First-principles data

According to transition-state theory with Eckart tunneling on PW6B95-D3(BJ)//ωB97X-D3(BJ), the metathesis reaction MoO₂F₂ + BCl₃ → MoO₂ClF + BCl₂F in the gas phase (remark: not checked against measurements) has a log10(k∞/cm³ molecule⁻¹ s⁻¹) at 100 °C of -16.8, a log10(k∞/cm³ molecule⁻¹ s⁻¹) at 200 °C of -16.3, a log10(k∞/cm³ molecule⁻¹ s⁻¹) at 300 °C of -15.9 and a log10(k∞/cm³ molecule⁻¹ s⁻¹) at 400 °C of -15.7.

At the r2SCAN level, Ir migration by the vacancy mechanism in Re (P63/mmc) (on Re's site, paired with a vacancy of Re) (remark: not checked against measurements) shows a barrier to long-range 3D migration of 2.45 eV, an energy of the highest solute–vacancy exchange transition state above the lowest-energy solute–vacancy pair of 2.45 eV and an impurity–vacancy binding energy (positive if attractive) of 0.04 eV.

At the r2SCAN level, vacancy-mediated migration of lithium in hexagonal NbB₂ (#191) (on Nb's site, paired with a vacancy of Nb) shows a q_Bader(Li) at the transition state of 0.85 e, a local magnetic moment on Li in the transition state of 0.02 Bohr magnetons, a relaxation volume at the saddle point of -1.1 Å^3, a minimum Li-B distance at the transition state of 2.18 angstrom and a minimum Li-Nb distance at the transition state of 2.51 angstrom.

At the LAK on r2SCAN geometries level, a Ga atom (bonded to 5 O; 3.94 Å from the defect) at an O vacancy holding two H (charge +2; as one H on metal and a hydroxyl; the missing O was bonded to 3 Ga; nearest metals Ga at 1.9 Å, Ga at 2.3 Å, Ga at 2.5 Å, Ga at 2.7 Å and Ga at 2.9 Å) in a-Ga₂O₃ (remark: such values missed their lab check; a learned potential made the glass) shows a ⁷¹Ga quadrupolar coupling constant C_Q of -7.4 MHz.

At the LDA on r2SCAN+rVV10 geometries level, a free-standing (010) film of 5 cation layers cut from antipolar orthorhombic (Pbca) HfO2 (indexed on a 10.0 × 5.2 × 5.0 Å cell, bare) (remark: not checked against measurements; it may have no barrier to the lower form; only metastable) shows a surface energy γ (mean of both faces) of 2.04 J/m2, a total energy relative to the bulk m-phase (P21/c) of 668.9 meV per cation and an absolute vacuum-level difference between the two surfaces of 0.00 eV.

According to rev-vdW-DF2, the band of the N-H stretch of NH bonded to Mo and N (mixed with the symmetric N-H stretch of weakly hydrogen-bonded NH2 bonded to N; one mode per cell) at the reacting site after the step O-MoCl4* + N2H4 → O-MoCl3(NHNH2)* + HCl (earlier: MoCl5 binds at O-H and loses Cl as HCl) on α-cristobalite SiO₂(101) surface with 4.9 single silanol groups per nm² (1.6 nm² cell) (remark: not checked against measurements; the product may have lower forms) has an IR intensity per cell with the field normal to the surface of 1.2 km/mol.

According to r2SCAN, the 36 In atoms in a-In–Ga–Zn–O with cation ratio In:Ga:Zn = 3:2:1 (defect-free, quenched sample 8) (remark: not checked against measurements; a learned potential made the glass) has an initial-state ΔBE(In 1s), avg. of the 14 atoms bonded to 5 O vs. avg. of all In of 0.10 eV and an initial-state ΔBE(In 1s), avg. of the 21 atoms bonded to 6 O vs. avg. of all In of -0.07 eV.

According to HSE06 ΔSCF on r2SCAN+rVV10 geometries, a C atom (in C11H24HfN3; bonded to 3 H and N; one of 6 alike) of reacted HfCp(NMe2)3 (turned into C11H24HfN3 (with H from the slab, on O)) on β-Si₃N₄(0001) (6.0 OH/nm², 6.0 NH/nm²) (coverage 0.67 per nm²) (remark: its lab check passed, but had no case like this; the surface is metastable, as it has a lower form; other products may be lower) has a C 1s BE (vs. E_vac of the adsorbate-free surface, one-point calibration to experiment) of 290.72 eV.